compound & space group & case & theory & remark & result \\
\hline
CdLa2PbO6 & R3 & - & r2SCAN & - & lowest optical phonon at the zone centre (negative if imaginary) 107.6 cm⁻¹; mean electronic relative permittivity 4.932; long-wavelength refractive index (mean over directions) 2.221; birefringence (extraordinary less ordinary index) -0.080 \\
W2SeSTe2 & Pm & - & optB88-vdW & - & energy of formation -0.32 eV/atom \\
Pb3Zn2SeSTe3 & Cm & - & MACE-MPA-0 (machine-learned potential) & - & transverse speed of sound in a polycrystal 1.079 km/s; elastic Debye temperature 111.8 K \\
BaSrN2Cl & P-1 & - & PBEsol & - & computed band gap 0.00 eV \\
BaPd2Sb & R-3m & - & BEEF-vdW & - & volume 26.6 Å³/atom \\
BaMg2AgAu & I4mm & - & PET-OMat-S (machine-learned potential) & - & bulk modulus 37 GPa \\
ZrVC & Cmmm & in the TiVC lattice & r²SCAN-L & - & density of states within about 0.2 eV of the Fermi level 0.520 states/eV per atom \\
Hf3ZrO8 & P2/m & - & PET-OMat-S (machine-learned potential) & - & shear modulus (Hill average) 96.16 GPa; Young's modulus (Hill average) 249.8 GPa; Poisson's ratio (Hill average) 0.299; longitudinal speed of sound in a polycrystal 6.408 km/s; transverse speed of sound in a polycrystal 3.432 km/s; elastic Debye temperature 487.9 K \\
Mg4SnGeO8 & F-43m & - & r2SCAN & doubtful & hole mass (harmonic mean over directions) 0.907 m_e \\
HgZn5Se6 & C222 & - & HSE06 & - & computed smallest direct gap 1.833 eV \\
BeZn2PbTe4 & P-42m & - & PBEsol & doubtful: the cell is unstable against strain in DFT & elastic constant C11 58.52 GPa; elastic constant C12 38.30 GPa; elastic constant C13 35.67 GPa; elastic constant C33 46.74 GPa; elastic constant C44 3.77 GPa \\
ZrMo3Ge2 & I4mm & - & r2SCAN & - & density of states within about 0.2 eV of the Fermi level 0.421 states/eV per atom; Drude plasma energy (mean over directions) 2.131 eV; Drude plasma energy (in the basal plane) 2.353 eV; Drude plasma energy (along c) 1.597 eV; resistivity times mean free path, ρλ (mean over directions) 44.77 10⁻¹⁶ Ω m²; resistivity times mean free path, ρλ (in the basal plane) 37.26 10⁻¹⁶ Ω m² \\
VCrNbC3 & C2 & - & HSE06 & - & computed band gap 0.00 eV \\
PtNi4 & I4/m & - & r2SCAN & - & lattice constant a 5.678 Å; lattice constant c 3.598 Å; density 12.31 g/cm³; mean distance to the nearest neighbour 2.483 Å; mean distance from Pt to its 12 nearest neighbours 2.553 Å \\
orthorhombic copper germanate & - & - & r2SCAN & not the ground state & largest spin moment on one atom 0.687 μB \\
ZnBiO2I & I4mm & - & MACE-MPA-0 (machine-learned potential) & - & volume 21.7 Å³/atom \\
Sb4Se4TeS & P2/m & -1.5% biaxial strain parallel to (001), zero out-of-plane strain & r2SCAN & - & computed band gap 0.19 eV \\
BaSrCdB2O6 & Cm & - & PBEsol & - & bulk modulus 92 GPa \\
Sc6Cr2InS3 & C2/m & - & r2SCAN & not the ground state & mean distance from the Cr site to its 6 nearest neighbours 3.030 Å \\
Ga4P2AsSb & P-4m2 & - & HLE17 & - & computed band gap 0.67 eV \\
SrLa2AlN & P4/mmm & - & r2SCAN & - & energy of formation -0.76 eV/atom \\
BaSr2Tl3Sn3H3 & R3 & - & MACE-MPA-0 (machine-learned potential) & without LO-TO splitting & top optical phonon 773 cm-1 \\
LaTiTaO6 & P-31c & - & DD-r²SCANH & - & computed smallest direct gap 6.090 eV \\
rocksalt niobium(IV) carbide & Fm-3m & +1.5% strain applied along the [111] axis & optB88-vdW & - & density of states within about 0.2 eV of the Fermi level 0.383 states/eV per atom; mean Fermi velocity 7.742 10⁵ m/s; energy relative to the unstrained cell 3.159 meV/atom; uniaxial stress, positive in tension 6.090 GPa \\
Ir3Si2 & P-3m1 & - & r2SCAN & - & phonon-limited resistivity at 300 K 3.9 μΩ cm \\
NaRuF6 & R-3 & - & PBEsol & doubtful: it relaxed to a cell whose proportions differ from the given one's by over 8% & hole mass (harmonic mean over directions) 5.650 m_e; shear modulus (Hill average) 5.76 GPa; Young's modulus (Hill average) 12.03 GPa; elastic constant C11 11.04 GPa; elastic constant C12 -3.74 GPa; elastic constant C13 4.25 GPa \\
CdMg3S2Te2 & Pm & - & HSE06 & - & energy of formation -1.08 eV/atom \\
Ca3Al3Si2NbO14 & P321 & - & SevenNet-l3i5 (machine-learned potential) & - & energy of formation -2.98 eV/atom \\
Sr2PtSe & R-3m & - & r2SCAN & doubtful: two programs disagree under PBEsol & energy of formation -1.51 eV/atom \\
MgMo2O4 & Fd-3m & under 12 GPa & r²SCAN+SOC & - & computed band gap 0.00 eV \\
Ca2IrNi & R3m & - & r²SCAN+D3(BJ) & - & energy of formation -0.22 eV/atom \\
MnNbAl & P6_3/mmc & - & HSEsol & - & spin polarisation near the Fermi level 16.35 %; shear modulus (Hill average) 75.40 GPa; Young's modulus (Hill average) 187.2 GPa; elastic constant C11 260.4 GPa; elastic constant C12 73.42 GPa; elastic constant C13 54.38 GPa \\